Compound	Symmetry	Theory	Mass per unit volume [g/cm^3]	Nearest-neighbor distance averaged over all atoms [angstrom]	Unit cell dimension a [angstrom]	Cell length b [angstrom]	Cell parameter along the c axis [angstrom]	Angle β between the conventional lattice vectors a and c [degrees]
Hg2Cd3Se3TeS	Cm	HSE06 hybrid DFT	6.361	2.638	22.75	4.379	6.178	105.7